{"formula": "Cr8Mn", "sg": "No. 139", "xc": "DFT-r2SCAN", "volume per atom [Å^3/atom]": 13}
{"formula": "LiGeB6", "sg": "No. 64", "xc": "DFT-r2SCAN", "volume per atom [Å^3/atom]": 9}